| Formula | Space group | Case | Method | Calculated electronic band gap [eV] | measured |
|---|---|---|---|---|---|
| monoclinic EuS$_2$ | P2$_1$/c, monoclinic | - | r2SCAN | 0.0 | - |
| rhombohedral Li$_3$ScF$_6$ | R3, rhombohedral | non-spin-polarized | r2SCAN | 7.7 | - |
| rhombohedral GaSi$_2$P | R3m, rhombohedral | - | evGW0 | 1.7 | - |
| monoclinic RbNbB$_2$O$_6$ | Cm, monoclinic | - | r2SCAN | 3.9 | - |
| delafossite LaCuO$_2$ | - | - | HSE06 | 3.9 | - |
| cubic lanthanum oxyfluoride | F-43m, cubic | - | HSE06 | 6.7 | - |
| monoclinic LiBe$_2$F$_5$ | P2$_1$, monoclinic | - | r2SCAN | 8.9 | - |
| cubic CaPbF$_4$ | Fd-3m, cubic | - | HSE06 | 5.9 | - |
| rock-salt HgO | Fm-3m | - | optB86b-vdW | 0.0 | HgO (Pnma): band gap 2.19 eV (photoconductivity) |
| cubic Tl$_3$AsTe$_3$ | P2$_1$3, cubic | - | r²SCAN+rVV10 | 0.6 | - |
| hexagonal KLi$_2$F$_3$ | P-62m, hexagonal | - | r²SCAN+rVV10 | 6.7 | - |
| cubic scandium monoxide | Fm-3m, cubic | - | r2SCAN | 0.0 | - |
| orthorhombic thallium pertechnetate | Pnma, orthorhombic | - | HSE06 | 3.3 | - |
| trigonal CaMgAsH | P3m1, trigonal | - | r2SCAN | 1.8 | - |
| NaYTiO4 | Pnma | - | HSE06 | 4.4 | - |
| BaSrSnO4 | Cmc21 | - | r2SCAN | 3.5 | - |